Calculated properties

lutetium oxyhydroxide in Amm2 / r2SCAN (remark: with most of the surface rearranged) / flatness of the equilibrium shape 1.22 / share of the equilibrium shape on its main form of face 33 % / mean surface energy of the equilibrium shape 0.73 J/m² / formation energy of a 5 nm particle -2.597 eV per atom
Cu₃Mg₂SbO₆ in C2/m / HSE06 / calculated band gap 2.5 eV